Formula, System, Functional, Remark, Result
gas-phase silylation Rh(acac)(cod) + Si2H6 → Rh(SiH3)(cod) + SiH3OC(CH3)(CHC(CH3)(O)), "acac: acetylacetonate, cod: 1,5-cyclooctadiene", ωB97M-V//ωB97X-D3(BJ), not checked against measurements, ΔH of reaction at 298 K 97.7 kJ/mol; ΔG_r at 1 bar and 100 °C 81.9 kJ/mol; ΔG_r at 1 bar and 200 °C 77.6 kJ/mol; ΔG_r at 1 bar and 300 °C 73.4 kJ/mol; ΔG_r at 1 bar and 400 °C 69.2 kJ/mol
homogeneous gas reaction in which NiCl₂ oxidatively adds H₂ to afford NiH₂Cl₂, -, PW6B95-D3(BJ)//ωB97X-D3(BJ), "the same calculation in ωB97M-V missed its lab check on transition metals' reaction enthalpies; a species has a lower, rearranged form; a species is a high-lying quintet, not what would really form", ΔH of reaction at 298 K 384.3 kJ/mol
gas-phase reaction AlH2(NiPr2) → AlH2(NHiPr) + propene, -, ωB97M(2)//PBE0-D3(BJ), not checked against measurements, enthalpy change of the reaction at 298 K 61.7 kJ/mol
gas-phase reaction As(OEt)3 + NH3 → As(NH2)(OEt)2 + EtOH, -, PBE0-D3(BJ), not checked against measurements, enthalpy change of the reaction at 298 K 25.1 kJ/mol; entropy change of the reaction at 298 K and 1 bar 21 J/(mol K)
the gas-phase reaction Al(CH3CH(CH3)O)(N(CH3)2)2 → Al(N(CH3)2)2(CH3CHO) + CH3, -, ωB97M-V//PBE0-D3(BJ), not checked against measurements, molar reaction enthalpy at 298 K 357.0 kJ/mol
gas-phase reaction As(NMe2)3 + HF → AsF(NMe2)2 + HNMe2, -, CCSD(T)//PBE0-D3(BJ), not checked against measurements, enthalpy change of the reaction at 298 K -40.1 kJ/mol
gas-phase reaction Ni(Me-amd)2 → NiH(Me-amd) + CH3NC(CH3)NCH2, "Me-amd: N,N'-dimethylacetamidinate", CCSD(T)//PBE0-D3(BJ), not checked against measurements; a large T1 diagnostic; a ground state's spin is unsure, molar reaction enthalpy at 298 K 304.6 kJ/mol
gas-phase reaction Si(OCH3)3(CH2CH2CH3) + SiH(NH2)3 → SiH(OCH3)2(CH2CH2CH3) + Si(NH2)3(OCH3), second reactant: a molecular model of a hydride on nitride; surface modeled: silicon nitride, ωB97M-V//ωB97X-D3(BJ), not checked against measurements, ΔH of reaction at 298 K 1.9 kJ/mol; ΔG_r at 1 bar and 100 °C -2.6 kJ/mol; ΔG_r at 1 bar and 200 °C -3.9 kJ/mol; ΔG_r at 1 bar and 300 °C -5.2 kJ/mol; ΔG_r at 1 bar and 400 °C -6.5 kJ/mol
the gas-phase reaction Sn(OiPr)4 + NH3 → Sn(NH2)(OiPr)3 + iPrOH, -, ωB97M-V//PBE0-D3(BJ), not checked against measurements, "enthalpy change of the reaction at 298 K 33.3 kJ/mol; reaction Gibbs energy, Δ_rG, at T = 298 K and p = 1 bar 12 kJ/mol; reaction Gibbs energy, Δ_rG, at T = 500 K and p = 1 bar -5 kJ/mol; reaction Gibbs energy, Δ_rG, at T = 700 K and p = 1 bar -22 kJ/mol"
gas-phase reaction Pt(acac)2 → Pt(CH3C(O)CHCO)(acac) + CH3, acac: acetylacetonate, CCSD(T)//PBE0-D3(BJ), not checked against measurements, molar reaction enthalpy at 298 K 335.7 kJ/mol
the gas-phase abstraction NiCl2 + CH3 → NiCl + CH3Cl, -, ωB97M-V//ωB97X-D3(BJ), this method missed its lab check on transition metals' reaction enthalpies, ΔH of reaction at 298 K -8.0 kJ/mol; ΔG_r at 1 bar and 100 °C -7.1 kJ/mol; ΔG_r at 1 bar and 200 °C -6.9 kJ/mol; ΔG_r at 1 bar and 300 °C -6.5 kJ/mol; ΔG_r at 1 bar and 400 °C -6.0 kJ/mol
the gas-phase abstraction NbCl5 + SiH3 → NbCl4 + SiH3Cl, -, CCSD(T)//ωB97X-D3(BJ), the same calculation in ωB97M-V missed its lab check on transition metals' reaction enthalpies, ΔH of reaction at 298 K -172.9 kJ/mol